DFT results

aminated monoclinic HfO2(001), with 3.8 bridging NH2 and 3.8 bridging OH per nm², O atom (bonded to Mo; accepting an H bond from N; one of 2 alike) of intact adsorbed MoO2Cl2, coverage 0.95 per nm²
functional: r2SCAN ΔSCF on r2SCAN+rVV10 geometries
remark: its lab check passed, but had no case like this; the surface is metastable, as it has a lower form
O 1s core-level binding energy (CLBE, from the surface's pre-adsorption vacuum level, aligned to one measured peak): 535.31 eV
O 1s core-level shift with respect to the substrate line: 0.60 eV
initial-state contribution to the substrate-referenced oxygen 1s binding-energy shift: 0.92 eV
core-hole screening contribution to the O 1s BE shift relative to the substrate signal: -0.32 eV

(101) surface of α-cristobalite SiO2 with a single-silanol density of 4.9 nm⁻², O atom (in C10H24N3O3W; bonded to H and O; accepting 2 H bonds from O, donating an H bond to O) of the adsorbed product of the step O-W(NtBu)2(NMe2)* + O3 → O-W(NtBu)2(NMeCH2-OOOH)* (earlier: W(NtBu)2(NMe2)2 binds at O-H and loses NMe2 as HNMe2), coverage 0.61 per nm²
functional: PBEsol ΔSCF on r2SCAN+rVV10 geometries
remark: its lab check passed, but had no case like this; the product may have lower forms; less sure, as electrons probably drifted into a level that the hole pulls down
O 1s core-level binding energy (CLBE, from the surface's pre-adsorption vacuum level, aligned to one measured peak): 539.23 eV
O 1s core-level shift with respect to the substrate line: 1.29 eV